First-principles data

## gas-phase ion-pair formation e⁻ + BMe2Cl → BMe2⁺ + Cl⁻ + e⁻
PBE0-D3(BJ)//ωB97X-D3(BJ) results
remark: not checked against measurements
thermodynamic threshold (T = 0 K): 7.83 eV

## dissociative ionization channel e⁻ + [CuH]2(g) → CuH⁺(g) + CuH(g) + 2 e⁻
ωB97M-V//ωB97X-D3(BJ) results
remark: not checked against measurements
thermodynamic threshold (T = 0 K): 10.58 eV

## gas-phase dissociative ionization e⁻ + Rh(CO)(CNMe) → Rh(CO)⁺ + CNMe + 2 e⁻, CNMe: methyl isocyanide
ωB97M-V//ωB97X-D3(BJ) results
remark: not checked against measurements; unsure, as CCSD(T) disagrees
thermodynamic threshold (T = 0 K): 9.34 eV

## reaction RhF2(OH)(g) + e⁻ → RhF2(g) + OH⁻(g)
PBE0-D3(BJ)//ωB97X-D3(BJ) results
remark: not checked against measurements
thermodynamic threshold (T = 0 K): 0.41 eV

## gas-phase dissociative electron attachment e⁻ + SnMeBr2 → SnBr2⁻ + CH3
CCSD(T)//ωB97X-D3(BJ) results
remark: not checked against measurements
thermodynamic threshold (T = 0 K): -0.75 eV

## gas-phase ion-pair formation e⁻ + AlMeBr → AlMe⁺ + Br⁻ + e⁻
CCSD(T)//ωB97X-D3(BJ) results
remark: not checked against measurements
thermodynamic threshold (T = 0 K): 7.45 eV

## gas-phase dissociative ionization e⁻ + ZnMe(NHMe) → Zn(NHMe)⁺ + CH3 + 2 e⁻
B2GP-PLYP-D3(BJ)//ωB97X-D3(BJ) results
remark: not checked against measurements; a ground state's spin is unsure
thermodynamic threshold (T = 0 K): 10.81 eV

## gas-phase EI fragmentation pathway Ni(CO)3(PH3) + e⁻ → [Ni(CO)3]⁺ + PH3 + 2e⁻
PBE0-D3(BJ)//ωB97X-D3(BJ) results
remark: not checked against measurements; the double hybrid and the other functionals disagree
thermodynamic threshold (T = 0 K): 8.83 eV

## gas-phase dissociative ionization e⁻ + AlH2(NEt2) → AlH(NEt2) + H⁺ + 2 e⁻
CCSD(T)//ωB97X-D3(BJ) results
remark: not checked against measurements
thermodynamic threshold (T = 0 K): 17.26 eV

## F-loss channel forming C2H⁻ in DEA to gaseous C2HF, parent molecule: fluoroacetylene
CCSD(T)//ωB97X-D3(BJ) results
remark: not checked against measurements
thermodynamic threshold (T = 0 K): 2.54 eV

## gas-phase dissociative ionization e⁻ + Cu(OtBu) → Cu⁺ + OtBu + 2 e⁻
r²SCAN-D4//ωB97X-D3(BJ) results
remark: not checked against measurements
thermodynamic threshold (T = 0 K): 10.93 eV

## the gas-phase dissociative ionization e⁻ + AlH(AsH3) → AlH⁺ + AsH3 + 2 e⁻
CCSD(T)//ωB97X-D3(BJ) results
remark: not checked against measurements; the neutral has a lower form
thermodynamic threshold (T = 0 K): 8.43 eV

## F-loss channel forming LuO⁻ in DEA to gaseous LuOF
ωB97M-V//ωB97X-D3(BJ) results
remark: not checked against measurements
thermodynamic threshold (T = 0 K): 4.11 eV

## process MoH2Cl(g) + e⁻ → MoH2⁺(g, rearranged) + Cl(g) + 2e⁻
ωB97M-V//ωB97X-D3(BJ) results
remark: not checked against measurements
thermodynamic threshold (T = 0 K): 10.97 eV

## the gas-phase dissociative electron attachment e⁻ + Ta(O)H → TaO⁻ + H
B2GP-PLYP-D3(BJ)//ωB97X-D3(BJ) results
remark: not checked against measurements; a ground state's spin is unsure; spin-contaminated
thermodynamic threshold (T = 0 K): 1.73 eV

## electron-induced heterolytic cleavage SnFCl3 → SnCl3⁺ + F⁻ in the gas phase
PBE0-D3(BJ)//ωB97X-D3(BJ) results
remark: not checked against measurements
thermodynamic threshold (T = 0 K): 9.89 eV

## the gas-phase dissociative electron attachment e⁻ + TaMeCl4 → TaMeCl3⁻ + Cl
B2GP-PLYP-D3(BJ)//ωB97X-D3(BJ) results
remark: not checked against measurements; a ground state's spin is unsure
thermodynamic threshold (T = 0 K): 2.62 eV

## gas-phase ion-pair formation e⁻ + RhCp(CO)(PH3) → RhCp(PH3)⁻ + CO⁺ + e⁻
ωB97M-V//ωB97X-D3(BJ) results
remark: not checked against measurements
thermodynamic threshold (T = 0 K): 15.50 eV

## gas-phase dissociative ionization e⁻ + B(vinyl)3 → B(vinyl)2 + C2H3⁺ + 2 e⁻
PBE0-D3(BJ)//ωB97X-D3(BJ) results
remark: not checked against measurements
thermodynamic threshold (T = 0 K): 13.04 eV

## gas-phase dissociative ionization e⁻ + Ru(Me-amd)(CO) → Ru(CO) + Me-amd⁺ (rearranged) + 2 e⁻, Me-amd: N,N'-dimethylacetamidinato
PBE0-D3(BJ)//ωB97X-D3(BJ) results
remark: not checked against measurements
thermodynamic threshold (T = 0 K): 11.56 eV

## the gas-phase dissociative electron attachment e⁻ + InBr3(NHMe2) → InBr3⁻ + HNMe2
B2GP-PLYP-D3(BJ)//ωB97X-D3(BJ) results
remark: not checked against measurements
thermodynamic threshold (T = 0 K): -0.93 eV

## ionizing electron–RuI2(CO)2 collision producing RuI2(CO) + CO⁺ + 2e in the gas phase
CCSD(T)//ωB97X-D3(BJ) results
remark: not checked against measurements
thermodynamic threshold (T = 0 K): 15.79 eV

## electron-induced heterolytic cleavage ReO2Cl2 → ReOCl2⁺ + O⁻ in the gas phase
PBE0-D3(BJ)//ωB97X-D3(BJ) results
remark: not checked against measurements; a ground state's spin is unsure
thermodynamic threshold (T = 0 K): 13.21 eV

## electron-induced heterolytic cleavage SiO(OH)2 → Si(OH)2⁺ + O⁻ in the gas phase
B2GP-PLYP-D3(BJ)//ωB97X-D3(BJ) results
remark: not checked against measurements
thermodynamic threshold (T = 0 K): 13.34 eV

## gas-phase ion-pair formation e⁻ + V(OMe) → V⁺ + OCH3⁻ + e⁻
PBE0-D3(BJ)//ωB97X-D3(BJ) results
remark: not checked against measurements
thermodynamic threshold (T = 0 K): 9.12 eV

## gas-phase dissociative electron attachment e⁻ + GaMe(dmae) → Ga(dmae) + CH3⁻, dmae: 2-dimethylaminoethoxo
B2GP-PLYP-D3(BJ)//ωB97X-D3(BJ) results
remark: not checked against measurements
thermodynamic threshold (T = 0 K): 1.09 eV

## gas-phase dissociative ionization e⁻ + CuCp(PMe3) → CuCp⁺ + PMe3 + 2 e⁻
ωB97M-V//ωB97X-D3(BJ) results
remark: not checked against measurements
thermodynamic threshold (T = 0 K): 9.64 eV

## gas-phase dissociative electron attachment e⁻ + Me2C=CH2 → CH3C(CH2)2 + H⁻, parent molecule: isobutene
ωB97M-V//ωB97X-D3(BJ) results
remark: not checked against measurements
thermodynamic threshold (T = 0 K): 3.00 eV

## gas-phase dissociative electron attachment e⁻ + HfCp2F2 → HfCpF2⁻ + Cp
ωB97M-V//ωB97X-D3(BJ) results
remark: not checked against measurements
thermodynamic threshold (T = 0 K): 3.59 eV

## gas-phase dissociative ionization e⁻ + LuMe3 → LuMe2⁺ + CH3 + 2 e⁻
B2GP-PLYP-D3(BJ)//ωB97X-D3(BJ) results
remark: not checked against measurements
thermodynamic threshold (T = 0 K): 8.67 eV

## gas-phase ion-pair formation e⁻ + InH2(NHMe) → InH2⁻ + NHMe⁺ (rearranged) + e⁻
CCSD(T)//ωB97X-D3(BJ) results
remark: not checked against measurements
thermodynamic threshold (T = 0 K): 7.58 eV

## gas-phase dissociative ionization e⁻ + SiMe3I → SiMe2I + CH3⁺ + 2 e⁻
B2GP-PLYP-D3(BJ)//ωB97X-D3(BJ) results
remark: not checked against measurements
thermodynamic threshold (T = 0 K): 13.55 eV